Simulation summary

Q: What does WC give for ZnGa2 (space group Fm-3m)?
A: The average DOS within approximately ±0.2 eV of the Fermi level is 0.333 states/eV per atom.